Simulation summary

r2SCAN+rVV10 predicts that TiI4 adsorbed on α-cristobalite SiO2(101) with 4.9 single silanols per nm² (coverage 0.61 per nm², intact) has a deformation energy of the substrate of 0.16 eV, a deformation energy of the adsorbate of 0.46 eV, an interaction energy of adsorbate and substrate frozen in their adsorbed geometries of -1.35 eV, a nonlocal dispersion contribution to the adsorption energy of -0.44 eV, a zero-point energy change upon adsorption (ΔZPE) of 0.01 eV and a maximum adsorbate vibrational wavenumber (harmonic approximation) of 309 cm-1. HSE06 on r2SCAN geometries predicts that an O atom (bonded to 2 In and 1 Ga; 3.37 Å from the defect) at an O vacancy (charge 0; the missing O was bonded to 2 In and 1 Ga; nearest metals In at 1.5 Å, Ga at 1.9 Å, Zn at 3.0 Å, In at 3.1 Å and Ga at 3.4 Å) in reduced-density amorphous InGaZnO$_{4}$ (ρ = 4.75 g cm⁻³) (remark: such values missed their lab check; a learned potential made the glass; includes a lasting rearrangement of the glass) has a ¹⁷O QCC (C_Q) of 5.50 MHz.